rhombohedral NiPtSn<sub>2</sub>Zr<sub>2</sub> (space group R3m, no. 160), ε_[1-100] = -3%, uniaxial by PET-MAD-S 1.6 (machine-learned potential) -> volume 20.1 Å³/atom
cubic Ag<sub>3</sub>CuI<sub>4</sub> (space group P-43m, no. 215), +2.4% isotropic strain within the (110) plane by MACE-MPA-0 (machine-learned potential) -> volume 35.0 Å³/atom